vapor-phase conversion of HfI$_4$ and Si$_2$H$_6$ into HfHI$_3$ and SiH$_3$SiH$_2$I by exchange of ligands by transition-state theory with Eckart tunneling on PW6B95-D3(BJ)//ωB97X-D3(BJ) (remark: not checked against measurements) -> log10 of the high-pressure-limit rate constant (cm³ molecule⁻¹ s⁻¹) at 100 °C -25.7, log10 of the high-pressure-limit rate constant (cm³ molecule⁻¹ s⁻¹) at 200 °C -23.3, log10 of the high-pressure-limit rate constant (cm³ molecule⁻¹ s⁻¹) at 300 °C -21.7, log10 of the high-pressure-limit rate constant (cm³ molecule⁻¹ s⁻¹) at 400 °C -20.6
homogeneous gas-phase silylation step Si(CH$_3$)$_4$ + Si$_2$H$_6$ → CH$_3$Si(CH$_3$)$_2$SiH$_3$ + SiH$_3$CH$_3$ by transition-state theory with Eckart tunneling on CCSD(T)//ωB97X-D3(BJ) (remark: not checked against measurements) -> log10 of the high-pressure-limit rate constant (cm³ molecule⁻¹ s⁻¹) at 100 °C -65.7, log10 of the high-pressure-limit rate constant (cm³ molecule⁻¹ s⁻¹) at 200 °C -54.9, log10 of the high-pressure-limit rate constant (cm³ molecule⁻¹ s⁻¹) at 300 °C -47.8, log10 of the high-pressure-limit rate constant (cm³ molecule⁻¹ s⁻¹) at 400 °C -42.8
the gas-phase silylation Ti(CH3)Cl3 + SiH4 → Ti(SiH3)(CH3)Cl2 + HCl by transition-state theory with Eckart tunneling on PBE0-D3(BJ)//ωB97X-D3(BJ) (remark: not checked against measurements) -> log10 of the high-pressure-limit rate constant (cm³ molecule⁻¹ s⁻¹) at 100 °C -37.5, log10 of the high-pressure-limit rate constant (cm³ molecule⁻¹ s⁻¹) at 200 °C -32.2, log10 of the high-pressure-limit rate constant (cm³ molecule⁻¹ s⁻¹) at 300 °C -28.8, log10 of the high-pressure-limit rate constant (cm³ molecule⁻¹ s⁻¹) at 400 °C -26.4
gas-phase protolysis Ru(EtCp)(dmpd) + CH3OH → Ru(CH3O)(EtCp) + Hdmpd, Hdmpd: 2,4-dimethyl-1,3-pentadiene, dmpd: 2,4-dimethylpentadienyl by transition-state theory with Eckart tunneling on PW6B95-D3(BJ)//ωB97X-D3(BJ) (remark: the same calculation in ωB97M-V missed its lab check on rates) -> log10 of the high-pressure-limit rate constant (cm³ molecule⁻¹ s⁻¹) at 100 °C -29.5, log10 of the high-pressure-limit rate constant (cm³ molecule⁻¹ s⁻¹) at 200 °C -24.9, log10 of the high-pressure-limit rate constant (cm³ molecule⁻¹ s⁻¹) at 300 °C -22.9, log10 of the high-pressure-limit rate constant (cm³ molecule⁻¹ s⁻¹) at 400 °C -21.7